Calculated properties

A free-standing 0.8 nm diameter [100] nanowire of dimolybdenum nitride (Mo₂N) in I4₁/amd (18 atoms per unit cell, composition Mo₁₂N₆, T = 300 K, transport along the wire axis) was studied in PBEsol + non-self-consistent spin-orbit coupling on rescaled r²SCAN geometries (remark: not checked against measurements; partly reconstructed from the ideal cut), where its ballistic conductance (Fermi level shifted by -0.2 eV) equals 6.65 G₀, its ballistic conductance (Fermi level shifted by -0.1 eV) equals 5.84 G₀, its ballistic conductance (Fermi level shifted by +0.1 eV) equals 3.87 G₀ and its ballistic conductance (Fermi level shifted by +0.2 eV) equals 4.81 G₀. A free-standing 0.95 nm diameter [110] nanowire of PtAl in P2₁3 (34 atoms per unit cell, composition Al₁₇Pt₁₇, T = 300 K, transport along the wire axis) was studied in RPBE on rescaled r²SCAN geometries (remark: not checked against measurements; partly reconstructed from the ideal cut), where its ballistic conductance equals 1.54 G₀, its ballistic conductance per cross-sectional area equals 0.162 ×10¹⁵ S/m², its ratio to the bulk's ballistic conductance per area equals 0.717 and its ratio to the bulk's conductivity (at the same constant relaxation time) equals 0.581. A free-standing 0.44 nm diameter [110] nanowire of metallic rhodium (Rh) in Fm-3m (3 atoms/cell, 300 K, I ∥ wire axis) was studied in PBEsol on rescaled r²SCAN geometries (remark: not checked against measurements; the relaxation wasn't fully converged), where its ballistic conductance equals 4.67 G₀, its ballistic conductance per cross-sectional area equals 2.39 ×10¹⁵ S/m², its ratio to the bulk's ballistic conductance per area equals 1.03, its ratio to the bulk's conductivity (at the same constant relaxation time) equals 0.677 and its share of the ballistic conductance in the majority spin channel equals 46 %. Within r2SCAN meta-GGA, a free-standing 0.76 nm diameter [100] nanowire of titanium monosilicide (TiSi) in Pnma (20 atoms per unit cell, composition Ti₁₀Si₁₀, T = 300 K, transport along the wire axis) (remark: not checked against measurements; magnetic here, unlike the bulk, perhaps spuriously; functionals differ widely on its moments) is found to have a ballistic conductance of 1.82 G₀, a ballistic conductance per cross-sectional area of 0.310 ×10¹⁵ S/m², a ratio to the bulk's ballistic conductance per area of 1.30, a ratio to the bulk's conductivity (at the same constant relaxation time) of 0.842 and a share of the ballistic conductance in the majority spin channel of 71 %. Within PBEsol + non-self-consistent spin-orbit coupling on rescaled r²SCAN geometries, a free-standing 1.32 nm diameter [100] nanowire of tantalum metal (Ta) in Im-3m (25 atoms/cell, 300 K, I ∥ wire axis) (remark: not checked against measurements; functionals differ widely on its moments) is found to have a ballistic conductance (Fermi level shifted by -0.2 eV) of 23.1 G₀, a ballistic conductance (Fermi level shifted by -0.1 eV) of 26.6 G₀, a ballistic conductance (Fermi level shifted by +0.1 eV) of 22.1 G₀ and a ballistic conductance (Fermi level shifted by +0.2 eV) of 20.5 G₀. Within RPBE on rescaled r²SCAN geometries, a free-standing 0.6 nm diameter [110] nanowire of molybdenum (Mo) in Im-3m (8 atoms/cell, 300 K, I ∥ wire axis) (remark: not checked against measurements; functionals differ widely on its moments; the k-mesh may miscount a channel) is found to have a ballistic conductance of 3.58 G₀, a ballistic conductance per cross-sectional area of 0.975 ×10¹⁵ S/m², a ratio to the bulk's ballistic conductance per area of 0.834, a ratio to the bulk's conductivity (at the same constant relaxation time) of 0.199 and a share of the ballistic conductance in the better-conducting spin channel of 50 %. Within r2SCAN meta-GGA, a free-standing 1.69 nm diameter [110] nanowire of iridium (Ir) in Fm-3m (43 atoms/cell, 300 K, I ∥ wire axis) (remark: not checked against measurements; the k-mesh may miscount a channel) is found to have a ballistic conductance (Fermi level shifted by -0.2 eV) of 47.4 G₀, a ballistic conductance (Fermi level shifted by -0.1 eV) of 43.6 G₀, a ballistic conductance (Fermi level shifted by +0.1 eV) of 44.4 G₀ and a ballistic conductance (Fermi level shifted by +0.2 eV) of 41.1 G₀. A free-standing 0.47 nm diameter [010] nanowire of dinickel silicide (Ni₂Si) in Pnma (6 atoms per unit cell, composition Ni₄Si₂, T = 300 K, transport along the wire axis) was studied in PBEsol on rescaled r²SCAN geometries (remark: not checked against measurements), where its ballistic conductance equals 4.00 G₀, its ballistic conductance per cross-sectional area equals 1.80 ×10¹⁵ S/m², its ratio to the bulk's ballistic conductance per area equals 2.72 and its ratio to the bulk's conductivity (at the same constant relaxation time) equals 4.00. Within r2SCAN meta-GGA, a free-standing 1.53 nm diameter [2-1-10] nanowire of Os in P63/mmc (36 atoms per repeat, 300 K, current along the wire) (remark: not checked against measurements) is found to have a ballistic conductance (Fermi level shifted by -0.2 eV) of 32.6 G₀, a ballistic conductance (Fermi level shifted by -0.1 eV) of 33.9 G₀, a ballistic conductance (Fermi level shifted by +0.1 eV) of 32.6 G₀ and a ballistic conductance (Fermi level shifted by +0.2 eV) of 29.2 G₀. Within PBEsol on rescaled r²SCAN geometries, a free-standing 0.85 nm diameter [100] nanowire of CoSi2 in Fm-3m (24 atoms per repeat, as Co8Si16, 300 K, current along the wire) (remark: not checked against measurements; functionals differ widely on its moments) is found to have a ballistic conductance (Fermi level shifted by -0.2 eV) of 5.16 G₀, a ballistic conductance (Fermi level shifted by -0.1 eV) of 2.87 G₀, a ballistic conductance (Fermi level shifted by +0.1 eV) of 2.45 G₀ and a ballistic conductance (Fermi level shifted by +0.2 eV) of 2.80 G₀. Within RPBE on rescaled PBEsol geometries, a free-standing 0.58 nm diameter [0001] nanowire of Co in P63/mmc (10 atoms per repeat, 300 K, current along the wire) (remark: not checked against measurements; a lower magnetic state may have been missed) is found to have a ballistic conductance of 5.12 G₀, a ballistic conductance per cross-sectional area of 1.45 ×10¹⁵ S/m², a ratio to the bulk's ballistic conductance per area of 1.09, a ratio to the bulk's conductivity (at the same constant relaxation time) of 1.29 and a share of the ballistic conductance in the majority spin channel of 49 %. Within RPBE on rescaled r²SCAN geometries, a free-standing 0.48 nm diameter [110] nanowire of gold (Au) in Fm-3m (3 atoms/cell, 300 K, I ∥ wire axis) (remark: not checked against measurements) is found to have a ballistic conductance (Fermi level shifted by -0.2 eV) of 2.89 G₀, a ballistic conductance (Fermi level shifted by -0.1 eV) of 2.99 G₀, a ballistic conductance (Fermi level shifted by +0.1 eV) of 3.00 G₀ and a ballistic conductance (Fermi level shifted by +0.2 eV) of 3.03 G₀. A free-standing 0.57 nm diameter [100] nanowire of elemental silver (Ag) in Fm-3m (6 atoms/cell, 300 K, I ∥ wire axis) was studied in PBEsol on rescaled r²SCAN geometries (remark: not checked against measurements; very sensitive to the Fermi level), where its ballistic conductance (Fermi level shifted by -0.2 eV) equals 1.39 G₀, its ballistic conductance (Fermi level shifted by -0.1 eV) equals 1.08 G₀, its ballistic conductance (Fermi level shifted by +0.1 eV) equals 2.97 G₀ and its ballistic conductance (Fermi level shifted by +0.2 eV) equals 3.00 G₀. Within RPBE on rescaled r²SCAN geometries, a free-standing 0.78 nm diameter [100] nanowire of niobium monophosphide (NbP) in I4₁md (10 atoms per unit cell, composition Nb₅P₅, T = 300 K, transport along the wire axis) (remark: not checked against measurements) is found to have a ballistic conductance of 3.45 G₀, a ballistic conductance per cross-sectional area of 0.551 ×10¹⁵ S/m², a ratio to the bulk's ballistic conductance per area of 8.89 and a ratio to the bulk's conductivity (at the same constant relaxation time) of 7.72. Within r2SCAN meta-GGA, a free-standing 0.76 nm diameter [110] nanowire of aluminium (Al) in Fm-3m (8 atoms/cell, 300 K, I ∥ wire axis) (remark: not checked against measurements; another spin state competes) is found to have a ballistic conductance of 11.6 G₀, a ballistic conductance per cross-sectional area of 1.99 ×10¹⁵ S/m², a ratio to the bulk's ballistic conductance per area of 1.45 and a ratio to the bulk's conductivity (at the same constant relaxation time) of 1.01. A free-standing 0.63 nm diameter [001] nanowire of TiAl in P4/mmm (indices of the four-atom cell, 8 atoms per repeat, as Al4Ti4, 300 K, current along the wire) was studied in PBEsol on rescaled r²SCAN geometries (remark: not checked against measurements), where its ballistic conductance equals 2.76 G₀, its ballistic conductance per cross-sectional area equals 0.683 ×10¹⁵ S/m², its ratio to the bulk's ballistic conductance per area equals 0.921, its ratio to the bulk's conductivity (at the same constant relaxation time) equals 0.750 and its share of the ballistic conductance in the majority spin channel equals 54 %.